DFT-PBEsol run on MgOSSr (R3m) finished: lattice parameter a = 3.663 Å, unit-cell parameter c = 17.90 Å, density ρ = 3.833 g cm⁻³, ⟨d_NN⟩ = 2.488 Å
DFT-PBE run on CoGePt₃Si₃ (Pm), at 8 GPa finished: lattice parameter a = 5.445 Å, unit-cell edge length b = 3.507 Å, unit-cell parameter c = 5.928 Å, density ρ = 11.75 g cm⁻³, ⟨d_NN⟩ = 2.377 Å, minimum first-shell coordination distance d_min of Pt = 2.402 Å
DFT-PBEsol run on ClKPTi (R3m), -4.5% [0001] uniaxial strain finished: lattice parameter a = 3.755 Å, unit-cell parameter c = 21.02 Å, density ρ = 2.976 g cm⁻³, ⟨d_NN⟩ = 2.652 Å, minimum first-shell coordination distance d_min of Cl = 2.731 Å, longest Cl–neighbour distance in the first coordination sphere = 2.731 Å
DFT-r2SCAN run on Ge₂NiTi (Pmn2₁), -0.75% biaxial strain parallel to (001) finished: lattice parameter a = 3.830 Å, unit-cell edge length b = 5.876 Å, unit-cell parameter c = 5.183 Å, density ρ = 7.169 g cm⁻³, ⟨d_NN⟩ = 2.433 Å, minimum first-shell coordination distance d_min of Ni = 2.386 Å
DFT-PBEsol run on AuCo₂FeNi₄ (Pmm2), +1% biaxial strain parallel to (100) finished: lattice parameter a = 3.537 Å, unit-cell edge length b = 3.636 Å, unit-cell parameter c = 7.098 Å, density ρ = 11.01 g cm⁻³, ⟨d_NN⟩ = 2.461 Å, minimum first-shell coordination distance d_min of Ni = 2.425 Å
DFT-PBEsol run on Ga₂S₂Te (I4₁md), +2.4% biaxial strain parallel to (001) finished: lattice parameter a = 7.226 Å, unit-cell parameter c = 9.962 Å, density ρ = 4.229 g cm⁻³, ⟨d_NN⟩ = 2.351 Å, minimum first-shell coordination distance d_min of S = 2.294 Å, longest S–neighbour distance in the first coordination sphere = 2.352 Å
PBE+D3(BJ) run on PtSSe₃Sn (P3m1) finished: lattice parameter a = 3.770 Å, unit-cell parameter c = 10.67 Å, density ρ = 7.365 g cm⁻³, ⟨d_NN⟩ = 2.587 Å
PBE+U run on As₂CaO₁₀V₂ (Fdd2) finished: lattice parameter a = 11.92 Å, unit-cell edge length b = 16.88 Å, unit-cell parameter c = 7.500 Å
PBE+U run on GdNiGe3 (P2/m) finished: lattice parameter a = 4.133 Å, unit-cell edge length b = 4.124 Å, unit-cell parameter c = 11.07 Å, β (conventional cell) = 100.7 deg
DFT (LDA) run on Co₁₂TaTi₃ (R-3m) finished: lattice parameter a = 4.958 Å, unit-cell parameter c = 24.27 Å, density ρ = 9.950 g cm⁻³, ⟨d_NN⟩ = 2.466 Å, minimum first-shell coordination distance d_min of Ti = 2.456 Å, longest Ti–neighbour distance in the first coordination sphere = 2.481 Å
DFT-PBE run on AlIn₆Sb₇ (R3), -3.6% biaxial strain parallel to (0001) finished: lattice parameter a = 11.86 Å, unit-cell parameter c = 11.63 Å, density ρ = 5.516 g cm⁻³, ⟨d_NN⟩ = 2.757 Å, minimum first-shell coordination distance d_min of Al = 2.659 Å, longest Al–neighbour distance in the first coordination sphere = 2.704 Å
DFT-r2SCAN run on As₄MoNb (Cm), +2.4% [010] uniaxial strain finished: lattice parameter a = 9.194 Å, unit-cell edge length b = 3.458 Å, unit-cell parameter c = 7.713 Å, density ρ = 7.594 g cm⁻³, ⟨d_NN⟩ = 2.598 Å, minimum first-shell coordination distance d_min of Nb = 2.663 Å
DFT-PBEsol run on O₄SiSn (P2) finished: lattice parameter a = 5.752 Å, unit-cell edge length b = 4.985 Å, unit-cell parameter c = 9.319 Å, density ρ = 3.931 g cm⁻³, ⟨d_NN⟩ = 1.716 Å, β (conventional cell) = 91.77 deg
DFT-PBEsol run on K2S (P63/mmc) finished: lattice parameter a = 5.204 Å, density ρ = 2.229 g cm⁻³, ⟨d_NN⟩ = 3.162 Å [observed: K2S (fluorite, Fm-3m): density = 1.8 g/cm³ (X-ray)]
DFT-PBE run on AlCl₃, sheet finished: lattice parameter a = 6.021 Å, ⟨d_NN⟩ = 2.346 Å, z_max − z_min of the atomic positions = 2.682 Å
DFT-PBE run on GeSn (Cm), -0.5% biaxial strain parallel to (001) finished: lattice parameter a = 6.143 Å, unit-cell edge length b = 5.588 Å, unit-cell parameter c = 11.13 Å, density ρ = 6.650 g cm⁻³, ⟨d_NN⟩ = 2.766 Å, minimum first-shell coordination distance d_min of Ge = 2.688 Å